Calculated properties

crystal & symmetry & system & theory & result \\
\hline
GdOs2CP & Cmcm & - & r2SCAN & average QTAIM charge of Gd 1.71 e; average QTAIM charge of Os -0.04 e; average QTAIM charge of C -1.18 e; average QTAIM charge of P -0.45 e \\
AcH$_3$F$_6$ & R3m, #160 & - & r2SCAN + SOC & r²SCAN bandgap including SOC 8.11 eV \\
GaCu$_2$Pt$_8$ & C2/m, #12 & - & r2SCAN & unscreened plasma frequency 3.27 eV; square root of the mean-square Fermi velocity 2.95 ×10⁵ m/s; bulk resistivity × electron mean free path 16.1 ×10⁻¹⁶ Ω m²; minimum plasma energy ħω_p 3.13 eV; largest principal value of ω$_p$ 3.51 eV; product of resistivity and electron mean free path along the most favourable axis 14.6 ×10⁻¹⁶ Ω m² \\
C$_{10}$H$_{11}$NO$_2$ & P$\bar{1}$, #2 & - & r2SCAN+rVV10 & E$_{hull}$ 146 meV atom⁻¹; cohesive energy of the solid 4.96 eV atom⁻¹; crystallographic density D$_x$ 1.44 g cm⁻³ \\
ZnAuYLa & P4mm, #99 & - & r2SCAN & La 5d contribution to N(E$_F$) in states per eV per La atom 0.84; La 4f contribution to N(E$_F$) in states per eV per La atom 0.12; Y 4d contribution to N(E$_F$) in states per eV per Y atom 0.69; Au 5d contribution to N(E$_F$) in states per eV per Au atom 0.068; Zn 3d contribution to N(E$_F$) in states per eV per Zn atom 0.010 \\
NbYbNa$_5$P$_4$ & Cc, #9 & - & r2SCAN & V/N 24 Å³ per atom \\
Ba$_2$TeSe$_4$ & P2$_1$/m, #11 & - & HSE06 & theoretical band gap 1.5 eV \\
SnLi$_8$O$_6$ & R$\bar{3}$, #148 & 119Sn Mössbauer spectrum & r2SCAN & isomer shift (IS) at the Sn site relative to CaSnO$_3$ or SnO$_2$ 0.18 mm/s; QS(Sn) 0.12 mm/s; V$_{zz}$ at the Sn nucleus -1.50 ×10²¹ V/m²; EFG asymmetry parameter η at the Sn site 0.00 \\
Al$_3$ZnBa & I4mm, #107 & - & r2SCAN & E$_{form}$ -0.3 eV atom⁻¹ \\
Ca2Ir3ZnGe4 & P-4m2 & - & r2SCAN & bandwidth of hyperbolic dispersion 0.00 eV; mean imaginary part of the interband dielectric function from 800 to 2500 nm 44 \\
MgAgBr$_4$ & P$\bar{1}$, #2 & - & r2SCAN+rVV10 & m$_{dh}$* 5.3 m0; N$_v$ at 300 K 3e+20 cm⁻³; separation of the two highest valence bands in the VBM spin channel 0.02 eV \\
Li4GeRuO6 & C2 & - & r2SCAN & volume magnetization μ$_{0M}$ 0.22 T \\